Simulation summary

| Formula | Symmetry | System | Method | Remark | Result |
|---|---|---|---|---|---|
| 211 MAX phase Hf2AlC | - | - | hybrid DFT (HSE06) | without LO-TO splitting | highest zone-center phonon 616 cm⁻¹ |
| Hg2SeTe | I212121 | - | TM | doubtful: it includes the strain energy of another functional's geometry | energy relative to the P-4m2 order with 33% unlike pairs -3.057 meV/atom |
| In8Ge3 | C2/m | +3.6% biaxial strain in the (001) plane, other dimensions held | BEEF-vdW | doubtful | density of states within about 0.4 eV of the Fermi level 0.483 states/eV per atom |
| RhCo2Ni8 | C2/m, No. 12 | (010) plane strained biaxially by -1.6% | DFT (r2SCAN) | - | density of states within about 0.4 eV of the Fermi level 1.022 states/eV per atom; spin polarisation near the Fermi level -70.61 %; largest spin moment on one atom 1.941 μB |
| LuLiSn2 | P4/nmm, No. 129 | at the lattice parameters of LuZnSn2 | DFT-PBEsol | - | bulk modulus 58 GPa |
| Mg2RuH6 | Fm-3m, No. 225 | under uniaxial strain of +1% in the [111] direction | DFT (r2SCAN) | - | energy relative to the unstrained cell 0.273 meV/atom; uniaxial stress, positive in tension 1.328 GPa |
| AlRu2MoN4 | P3m1 | - | BLYP | - | density of states within about 0.2 eV of the Fermi level 0.464 states/eV per atom |
| Hf3TiTa4Si4 | Amm2, No. 38 | uniaxial strain ∥ [010]: -3%, transverse dimensions constant | TPSS | - | density of states within about 0.4 eV of the Fermi level 0.486 states/eV per atom |
| MoCu2B4 | Immm, No. 71 | under uniaxial strain of +2.25% in the [010] direction | DFT-PBEsol | - | volume 8.9 Å³ per atom |
| PtCoO2 | R-3m | -3% uniaxial strain along [1-100] | DFT (r2SCAN) | - | mean transverse strain 0.831 % |
| C14H8Fe2N6O4S4 | P-1, No. 2 | under 8 GPa | LDA+U | - | largest spin moment on one atom 2.991 μB |
| K2Rb2TeSe | Imma, No. 74 | - | MACE-MPA-0 (machine-learned potential) | - | shear modulus (Hill average) 7.34 GPa; Young's modulus (Hill average) 18.54 GPa; Poisson's ratio (Hill average) 0.262; longitudinal speed of sound in a polycrystal 2.872 km/s; transverse speed of sound in a polycrystal 1.631 km/s; elastic Debye temperature 151.0 K |